DFT results

## rutile tin dioxide in P4₂/mnm, Au interstitial
DD-RSH-CAM results
Au–O nearest-neighbour bond length for charge +4: 1.93 Å
Au–O nearest-neighbour bond length for charge +3: 1.94 Å
Au–O nearest-neighbour bond length for charge +2: 1.98 Å
Au–O nearest-neighbour bond length for charge +1: 1.98 Å

## diamond cubic Si in Fd-3m, Sb on Si's site next to interstitial N, charge +1, Cs symmetry, local vibrational mode: the highest of 2
r2SCAN results
harmonic vibrational wavenumber: 898 cm⁻¹
harmonic wavenumber for a supercell of 64 lattice sites with single-k-point sampling: 930 cm⁻¹
ν̃_harm (¹⁴N → ¹⁵N at the defect's N): 875 cm⁻¹

## the reaction Si3H8* → SiH3SiH2* + SiH3* on Si-terminated TaSi2(10-12)
rev-vdW-DF2 results
remark: the barrier may be too low, as DFT didn't follow the whole path; it probably has a faster way to split; an earlier saddle may be higher
breaking Si–Si bond length in the transition state: 3.52 Å
rigid-slab imaginary frequency at the first-order saddle point, given as a positive number: 107 cm⁻¹
Q_ads^TS (Bader, net): -0.83 e
zero-point energy correction to the forward activation energy: -0.06 eV

## clean Si0.25Ge0.75(001)-2×1, band of the bend of SiH bonded to two Cl and Si (the lower in wavenumber of 2 such; one mode per cell) at the reacting site after the step SiH2Cl2(g) → SiHCl2* + H* (at the two atoms of one dimer (bare Si and bare Si)), A_cell = 2.5 nm²
r2SCAN+rVV10 results
remark: not checked against measurements; this method's intensities are noisy on Si and Ge, and weak ones by twofold or more; the product may have lower forms
IR intensity per cell with the field normal to the surface: 68 km/mol

## B2 ruthenium monosilicide
TASK results
remark: not checked against measurements
specific Sharvin conductance, (001) plane: 0.382 ×10¹⁵ S/m²
specific Sharvin conductance, (110) plane: 0.377 ×10¹⁵ S/m²
specific Sharvin conductance, (111) plane: 0.379 ×10¹⁵ S/m²
average Sharvin conductance per unit area over all plane orientations: 0.378 ×10¹⁵ S/m²

## gas-phase reaction Ru(dmap)3 + H2O → Ru(OH)(dmap)2 + Hdmap, dmap: 1-dimethylamino-2-propoxo
r2SCAN-D4//PBE0-D3(BJ) results
remark: not checked against measurements
ΔrH(298 K): 24.2 kJ mol⁻¹

## am-InGaZnO₄, O atom (neighbours Zn at 2.07 Å (which has 4 O), In at 2.10 Å (5 O), In at 2.18 Å (5 O), In at 2.32 Å (4 O); 2.56 Å from the defect) at an O vacancy (charge +1; the missing O was bonded to 2 In, 1 Ga and 1 Zn; nearest metals Zn at 2.2 Å, In at 2.3 Å, In at 2.3 Å, Ga at 2.5 Å and Zn at 3.3 Å)
LAK on r2SCAN geometries results
remark: not checked against measurements; a learned potential made the glass; the structure isn't a minimum in HSE06; it may ionize in a larger cell; this form is never the stable one in HSE06
isotropic ¹⁷O hyperfine constant a_iso: -94.0 MHz
¹⁷O hyperfine principal value (smallest in magnitude): -83.0 MHz
principal ¹⁷O HFCC (middle in magnitude): -84.0 MHz
¹⁷O HFC tensor principal value of greatest magnitude: -114 MHz

## wurtzite ZnO doped with 16.7% Mg on the cation sites, ε = 0% (biaxial), (0001) film, Zn₄₀Mg₈O₄₈ SQS supercell, collective wurtzite-to-wurtzite inversion via the layered-hexagonal geometry
HSE06 on r2SCAN+rVV10 geometries results
calculated electronic band gap (at the transition state): 3.30 eV

## gas-phase ligand exchange MoH2Cp2 + Al(CH3)2Cl → MoHCp2Cl + AlH(CH3)2
ωB97X-D3(BJ) results
molar reaction entropy ΔrS at T = 298 K and p = 1 bar: 2.0 J/(mol K)
zero-point energy difference (products minus reactants): -2.7 kJ mol⁻¹

## 4H-silicon carbide, complex of the H interstitial and substitutional Mg on the Si site, 4H polytype, charge +1, spin 1, on the quasi-cubic site of Si, about Cs symmetry, nucleus: H with 1 C at 1.09 Å, part of the defect, 4.47 Å from the atom with the most spin
r2SCAN on HSE06 geometries results
¹H Fermi contact coupling: -2.07 MHz
¹H dipolar hyperfine coupling T (A∥ = a_iso + 2T): 0.72 MHz
Voronoi atomic spin population ρ: 0.000 electrons

## CH₄_ad on N-term. ε-TaN(101̄1)
optB88-vdW//rev-vdW-DF2 results
remark: the same calculation in rev-vdW-DF2 missed its lab check
Ead (negative = bound): -0.46 eV

## bare Cu(111), reaction [C2H4]H* + RuO4 → [C2H4]ORuO2(OH)* at a full inhibitor layer of iodoethane (bound by EtI → C2H5* + I*; 2.7 per nm²), 1.48 nm² cell, gas at 10 Pa
transition-state theory on optB88-vdW//r2SCAN+rVV10 results
remark: not checked against measurements; an upper limit; with estimated vibrations
log10 of the site-normalized net reaction rate in s⁻¹ at 150 °C, with competing channels neglected: 4.3
log10 of the site-normalized net reaction rate in s⁻¹ at 250 °C, with competing channels neglected: 4.3
log10 of the site-normalized net reaction rate in s⁻¹ at 350 °C, with competing channels neglected: 4.2